Simulation summary

Formula, Space group, System, Theory, Theoretical band-gap energy [eV]
B2 MoW, -, -4.5% uniaxial deformation along [111], DFT (PBEsol), 0.0
Al2Ga3YN6, "Cm, monoclinic", -, PBE+D2, 2.0
titanium ditelluride, -, 2D sheet, RPBE, 0.0
InGaSSe, -, sheet, DFT (r2SCAN), 2.0